CaFe2AsN [Cmcm] / r²SCAN / NN Fe–N separation: 1.82 angstrom / NN Fe–As separation: 2.43 angstrom / NN Ca–N separation: 2.59 angstrom
La4CoGa2 [P21/m, monoclinic] / r²SCAN / net magnetization: 0.1 Bohr magnetons per atom
GdY7O12 [I212121, orthorhombic] / r²SCAN / m_e* along a: 0.61 m0 / m_e* along c: 0.63 m0 / effective electron mass in the b direction: 0.65 m0
ScCuIn [P-62m, hexagonal] / r²SCAN / ε_2^inter(3 eV): 11 / ε_2^inter(5 eV): 7.6
SrCu2Al5 [Immm, orthorhombic] / r²SCAN / bulk elastic modulus: 82 GPa
Hg5Te4S [R3m] / r2SCAN+rVV10 / plasma frequency ω_p: 0.28 eV / rms electron group velocity at E_F: 2.15 ×10⁵ m/s / smallest intraband plasma frequency: 0.16 eV / maximum plasma energy ħω_p: 0.32 eV
BaGa2SiO6 [C2/c, monoclinic] / r²SCAN / mean atoms-in-molecules (AIM) basin volume for Ba: 23.8 Å3 / mean atoms-in-molecules (AIM) basin volume for Ga: 9.8 Å3 / mean atoms-in-molecules (AIM) basin volume for Si: 2.8 Å3 / mean atoms-in-molecules (AIM) basin volume for O: 16.8 Å3
C15H17NO2S [P-1, triclinic] / r2SCAN+rVV10 / m_e*: 12.00 m0
V4CrGa4 [I4/mmm, tetragonal] / r²SCAN / mean atoms-in-molecules (AIM) basin volume for V: 12.3 Å3 / mean atoms-in-molecules (AIM) basin volume for Cr: 12.9 Å3 / mean atoms-in-molecules (AIM) basin volume for Ga: 15.9 Å3
Ti12Sn3Sb [Pmmm, orthorhombic] / r²SCAN / ρ × λ (worst axis): 22.9 ×10⁻¹⁶ Ω m² / degree of spin polarization of the current: 24 %
NiIr5S8 [F-43m] / r²SCAN / cell volume per atom: 17 Å3/atom
Zr2Rh2Ga [Immm, orthorhombic] / r²SCAN / ρ × λ (worst axis): 19.2 ×10⁻¹⁶ Ω m²
Sc3PdGaAl2Ge2 [Amm2, orthorhombic] / r²SCAN / mean atoms-in-molecules (AIM) basin volume for Sc: 11.7 Å3 / mean atoms-in-molecules (AIM) basin volume for Pd: 28.0 Å3 / mean atoms-in-molecules (AIM) basin volume for Ga: 18.1 Å3 / mean atoms-in-molecules (AIM) basin volume for Al: 9.9 Å3 / mean atoms-in-molecules (AIM) basin volume for Ge: 28.0 Å3
CH6N6O [P21/c, monoclinic] / HSE06 / calculated direct gap E_g^dir: 5.45 eV / calculated band gap including spin-orbit coupling: 5.33 eV
Ba2Pt4CuGe3 [P-4m2, tetragonal] / r²SCAN / NN Pt–Ge separation: 2.56 angstrom / NN Pt–Cu separation: 2.58 angstrom / NN Ba–Cu separation: 3.35 angstrom
MgCo6GaC2 [Fm-3m, cubic] / r²SCAN / second-order elastic constant C11: 367 GPa / second-order elastic constant C12: 126 GPa / second-order elastic constant C44: 86.1 GPa
BaNi2Sn2 [P4/nmm] / r²SCAN / CIELAB lightness L*: 73 / CIE a*: 3 / b* (CIELAB color): 9 / CIE 1976 a,b chroma: 10
Sr3CaNi2W2O12 [P1, triclinic] / r2SCAN+U / Pugh's ratio B/G: 2.10 / longitudinal wave velocity: 6.14 km/s / v_t: 3.31 km/s / mean sound velocity v_m: 3.70 km/s / Debye temperature (Θ_D): 479 K / theoretical minimum κ_L: 1.3 W/m·K
Ca3Mg2In2 [Immm, orthorhombic] / r²SCAN / formation energy from the elements: -0.4 eV per atom
C6H11Cd2Cl5N2O3 [P-1, triclinic] / r2SCAN+rVV10 / 2p orbital population per C atom (occupied states): 2.6 / band center ε_2p − E_VBM of occupied C states: -5.17 eV / 2p orbital population per O atom (occupied states): 4.8 / band center ε_2p − E_VBM of occupied O states: -3.91 eV / 3p orbital population per Cl atom (occupied states): 5.7 / band center ε_3p − E_VBM of occupied Cl states: -1.14 eV
LaMgAuZn2 [Imm2] / r²SCAN (remark: metallic, and in good metals electrons carry most of the heat) / Pugh's ratio B/G: 3.33 / longitudinal wave velocity: 3.60 km/s / v_t: 1.66 km/s / mean sound velocity v_m: 1.88 km/s / Debye temperature (Θ_D): 201 K / theoretical minimum κ_L: 0.50 W/m·K
MgCdIn4Se8 [R3m, rhombohedral] / r2SCAN+rVV10 / calculated E_gap: 0.4 eV
Sr2SmCu2GaO7 [Ima2, orthorhombic] / r2SCAN shifted to the HSE06 gap / zero-frequency electronic refractive index: 2.12 / ion-clamped dielectric constant: 4.48 / refractive index at a wavelength of 589 nm: 2.24 / optical anisotropy Δn in the long-wavelength limit: 0.310 / birefringence Δn at 589 nm: 0.439 / ν_d: 9.6
UAs [R-3m, rhombohedral] / r²SCAN / density of states at the Fermi level: 0.57 per eV per atom